DFT results

sodium rhodium germanide (NaRh$_6$Ge$_4$) in P-6m2; r²SCAN; magnetic moment: 0.00 μB per atom
YAH (YAlO$_3$); r²SCAN; magnetic moment: 0.00 μB per atom
Gd2MgGeO6 in P21/c; r²SCAN; magnetic moment: 0.00 μB per atom
Ba3AcAs3 in R3c; r2SCAN+rVV10; magnetic moment: 0.00 μB per atom
Hf-Rh-Ir compound HfRhIr in Pnma; r²SCAN; magnetic moment: 0.00 μB per atom
NbCo3 in P63/mmc; r²SCAN; magnetic moment: 0.00 μB per atom; vs experiment: NbCo3 (C15, Fd-3m): saturation moment per atom 0.128 μB
lithium bismuth fluoride (Li$_3$BiF$_6$) in Cmc2$_1$; r²SCAN; magnetic moment: 0.00 μB per atom
cesium silver chloride (CsAgCl$_2$) in Cmme; r²SCAN; magnetic moment: 0.00 μB per atom
iron arsenide (Fe$_7$As) in C2/m; r²SCAN; magnetic moment: 2.32 μB per atom
manganese ruthenium bromide (Mn$_2$RuBr$_7$) in C2/m; r2SCAN+U+rVV10; magnetic moment: 0.00 μB per atom
CsH$_4$F$_5$ in I4$_1$/a; r²SCAN; magnetic moment: 0.00 μB per atom
Ti-Fe-Co compound TiFeCo$_2$ in Fm-3m; r²SCAN; magnetic moment: 1.43 μB per atom